First-principles data

[DFT (r2SCAN)] Y2Rh4Zn2B [I4/mmm]: interband ε2 (3 eV) = 12, interband ε2 (5 eV) = 9.5
[DFT (r2SCAN)] L21 Au2MnIn: volume = 18.0 Å³ per atom
[DFT (r2SCAN)] CuAg4 [No. 139]: interband ε2 (3 eV) = 3.2, interband ε2 (5 eV) = 4.0
[r²SCAN+rVV10] SrMnGe [No. 129]: elastic constant (C11) = 114 GPa, elastic constant (C12) = 9.1 GPa, elastic constant (C13) = 32.7 GPa, elastic constant (C33) = 68.8 GPa, elastic constant (C44) = 37.3 GPa, elastic constant (C66) = 43.7 GPa
[DFT (r2SCAN)] Y2Co17 [R-3m]: computed band gap = 0.00 eV; vs expt.: band gap = 0 eV (Th2Zn17 type, metallic, no gap)
[DFT (r2SCAN)] BaAgAu2Si [No. 123]: states at the Fermi level per eV per atom of its element (Ba 5d) = 0.48, states at the Fermi level per eV per atom of its element (Ag 4d) = 0.022, states at the Fermi level per eV per atom of its element (Au 5d) = 0.037, states at the Fermi level per eV per atom of its element (Si 3p) = 0.20
[r²SCAN+rVV10] Rb3Pm3ThSe8 [R-3m] (remark: 4f levels left out): energy above hull = 18 meV/atom, density = 5.08 g/cm³, formation energy with spin-orbit coupling = -2.003 eV/atom
[r²SCAN+rVV10] AgVBr6 [No. 148]: nearest neighbours (V–Br) = 2.44 Å, nearest neighbours (Ag–Br) = 2.78 Å
[hybrid DFT (HSE06)] Fe6Pd5Pt [No. 71]: computed band gap = 0.00 eV
[DFT (r2SCAN)] La2Pd2Pt6P [No. 38]: states at Fermi level with spin-orbit coupling = 0.44 per eV per atom
[r²SCAN + spin-orbit coupling] Cs2BaSn2Se4 [C2/m]: r2SCAN gap with the coupling = 0.97 eV
[DFT (r2SCAN)] La3Au4Ga4 [No. 71]: unscreened plasma energy of free electrons = 4.09 eV, least unscreened plasma energy over polarisations = 2.86 eV, lowest plasmon = 12.54 eV, plasmonic quality −ε1/ε2 at 633 nm = 0.28, sunlight absorbed by an opaque piece = 40 %, daylight through a 10 nm film = 33 %
[DFT (r2SCAN)] LaPdAl5 [No. 123]: mean Bader charge (La) = 0.91 e, mean Bader charge (Pd) = -3.52 e, mean Bader charge (Al) = 0.52 e
[DFT (r2SCAN)] Sc12MgAl3 [No. 123]: states at the Fermi level = 0.85 per eV per atom
[DFT (r2SCAN)] Cs2RbMgF5 [Immm]: electrons per atom (filled shells, Cs 5p) = 5.9, band centre from the valence band top (filled shells, Cs 5p) = -5.24 eV, electrons per atom (filled shells, Rb 4p) = 6.0, band centre from the valence band top (filled shells, Rb 4p) = -7.33 eV, electrons per atom (filled shells, F 2p) = 5.8, band centre from the valence band top (filled shells, F 2p) = -0.76 eV
[hybrid DFT (HSE06)] Tl2SnIBrCl2 [No. 107]: computed band gap = 1.84 eV
[DFT (r2SCAN)] MnIrP [Pnma]: states at Fermi level with spin-orbit coupling = 0.42 per eV per atom, cohesive energy with spin-orbit coupling = 4.93 eV/atom
[DFT (r2SCAN)] Sr2GaSn3 [No. 8]: reflectance (450 nm) = 55 %, reflectance (550 nm) = 52 %, reflectance (633 nm) = 54 %, reflectance (650 nm) = 54 %
[DFT (r2SCAN)] CaAu4ZnGa2 [No. 166]: absorption of a small sphere in water (400 to 700 nm) = 17 μm²/μm³, absorption of a small sphere in water (700 to 1350 nm) = 2.8 μm²/μm³
[DFT (r2SCAN)] Ti3N2 [No. 167]: nearest neighbours (Ti–N) = 2.07 Å
[DFT (r2SCAN)] Pt2AuIn2 [No. 71]: formation energy = -0.40 eV per atom
[DFT (r2SCAN)] TaPd12Ga3 [P4/mmm]: interband ε2 (0.5 eV) = 48, interband ε2 (0.75 eV) = 37, interband ε2 (1 eV) = 27, interband ε2 (1.25 eV) = 30, interband ε2 (1.5 eV) = 38, interband ε2 (2 eV) = 39
[r²SCAN+rVV10] Y6ZnTe3Se2 [No. 12]: absorption of a small sphere in water (400 to 700 nm) = 19 μm²/μm³, absorption of a small sphere in water (700 to 1350 nm) = 12 μm²/μm³
[DFT (r2SCAN)] Mn3Zr3S8 [R-3m]: states at the Fermi level per eV per atom of its element (Mn 3d) = 0.13, states at the Fermi level per eV per atom of its element (Zr 4d) = 0.96, states at the Fermi level per eV per atom of its element (S 3p) = 0.059
[r²SCAN+rVV10] LaAgGeTe3 [No. 11]: field gradient Vzz (Ag) = 1.81 ×10²¹ V/m², field gradient's asymmetry (Ag) = 0.13, field gradient Vzz (La) = 5.47 ×10²¹ V/m², field gradient's asymmetry (La) = 0.82, quadrupole coupling size (La) = 27.3 MHz, highest NQR line (La) = 5.42 MHz
[r²SCAN+U] Y2MgCoO6 [P21/c]: bulk over shear modulus = 2.29, longitudinal sound speed = 7.16 km/s, transverse sound speed = 3.76 km/s, mean sound speed = 4.21 km/s, Debye temperature = 568 K, minimum lattice thermal conductivity = 1.7 W/(m K)
[hybrid DFT (HSE06)] Rb2CaCeS4 [No. 10]: computed band gap = 2.12 eV
[DFT (r2SCAN)] Sr2PdPt3As4 [No. 115]: electrons per atom (filled shells, Pd 4d) = 9.3, band centre from the Fermi level (filled shells, Pd 4d) = -3.08 eV, electrons per atom (filled shells, Pt 5d) = 9.0, band centre from the Fermi level (filled shells, Pt 5d) = -3.69 eV, electrons per atom (filled shells, As 4s) = 1.7, band centre from the Fermi level (filled shells, As 4s) = -11.49 eV
[r²SCAN+U] KSr2Cr2F11 [No. 139]: largest spin moment within a sphere = 2.37 μB
[DFT (r2SCAN)] Sr2LaPd [No. 63]: volume = 37.9 Å³ per atom
[DFT (r2SCAN)] Cu15Zn4In [No. 123]: colour CIELAB (L*) = 87, colour CIELAB (a*) = 6, colour CIELAB (b*) = 20, colour CIELAB (C*) = 21
[DFT (r2SCAN)] BaSr2Mg3 [No. 123]: mean Bader charge (Ba) = 0.90 e, mean Bader charge (Sr) = 1.13 e, mean Bader charge (Mg) = -1.05 e